Task: estimate the WC result for V2O5 [I4/mmm].
Answer: formation energy -2.23 eV atom⁻¹
As measured, V2O5 (Pmmn) has a formation enthalpy of -2.31 eV/atom (298 K).

Q: What does DFT (PBE) give for HfTi2Si3C6 [P31m]?
A: The formation energy is -0.13 eV atom⁻¹.

Q: What does r²SCAN+D3(BJ) give for TaReSn2S8 [Pmm2]?
A: The formation energy is -0.49 eV atom⁻¹.

Q: What does PW91 give for ZrHfSiGe [Pmmm] (remark: doubtful: it includes the strain energy of another functional's geometry)?
A: The formation energy is -0.50 eV atom⁻¹.

Q: What does vdW-DF give for Rb2AgSbO4 [P21/m] (remark: doubtful: it includes the strain energy of another functional's geometry)?
A: The formation energy is -1.31 eV atom⁻¹.

Task: estimate the LAK result for ZrTiSn2S4Se4 [P3m1] (remark: doubtful: it includes the strain energy of another functional's geometry).
Answer: formation energy -0.95 eV atom⁻¹

Q: What does DFT-LDA give for MgZn2-type BaMg2?
A: The formation energy is -0.11 eV atom⁻¹.
Experiment gives it a formation enthalpy of -6.4 kJ/mol (MgZn2 type (C14), 298 K).

Task: estimate the DFT (r2SCAN) result for LaAu3GeAl [P2/m] (remark: doubtful: it includes the strain energy of another functional's geometry).
Answer: formation energy -0.59 eV atom⁻¹

Task: estimate the DFT (PBE) result for Cd3CoSe2S2 [Amm2] (FM).
Answer: formation energy -0.44 eV atom⁻¹

Task: estimate the DFT (PBEsol) result for ThBiTe [P4/nmm].
Answer: formation energy -0.94 eV atom⁻¹

Q: What does PET-OMAD-S (machine-learned potential) give for Al4As3Sb [Cm]?
A: The formation energy is -0.33 eV atom⁻¹.

Task: estimate the DFT (PBE) result for Fe3Sb [Pm-3m].
Answer: formation energy 0.13 eV atom⁻¹

Task: estimate the DFT (PBEsol) result for rock salt ZrN.
Answer: formation energy -2.19 eV atom⁻¹
Measurements on it find a formation enthalpy of -87 kcal/mol (298 K).

Q: What does MACE-MPA-0 (machine-learned potential) give for HgZn2Te3 [P6_3mc]?
A: The formation energy is -0.38 eV atom⁻¹.

Task: estimate the DFT (PBE) result for ordered Cd0.75Zn0.25Se [P2_1].
Answer: formation energy -0.60 eV atom⁻¹

Q: What does DFT (PBEsol) give for KTlIn2C2 [P-6m2]?
A: The formation energy is 0.85 eV atom⁻¹.

Q: What does DFT-LDA give for TiSiC2 [P3m1] (remark: doubtful: it includes the strain energy of another functional's geometry)?
A: The formation energy is -0.11 eV atom⁻¹.

Task: estimate the DFT (PBEsol) result for Ta7CrN8 [P-3m1].
Answer: formation energy -1.08 eV atom⁻¹

Q: What does DFT (PBEsol) give for ordered AlSb0.75As0.25 [P-43m]?
A: The formation energy is -0.18 eV atom⁻¹.

Task: estimate the PET-OMat-S (machine-learned potential) result for RbAu3AsI [P3m1].
Answer: formation energy -0.32 eV atom⁻¹

Task: estimate the DFT (r2SCAN) result for Cu3Si [Fm-3m] (remark: doubtful: it includes the strain energy of another functional's geometry).
Answer: formation energy 0.00 eV atom⁻¹
When Cu3Si (phase not stated) is measured, the formation enthalpy is -13.6 kJ/mol.

Q: What does DFT (r2SCAN) give for ScSbTe3 [C2] (remark: doubtful: it includes the strain energy of another functional's geometry)?
A: The formation energy is -0.60 eV atom⁻¹.

Q: What does r²SCAN+rVV10 give for Pd3Nb2S8 [Pbam] (remark: doubtful: it includes the strain energy of another functional's geometry)?
A: The formation energy is -0.86 eV atom⁻¹.

Task: estimate the PET-OMat-S (machine-learned potential) result for Ge3C [P-4m2].
Answer: formation energy 0.51 eV atom⁻¹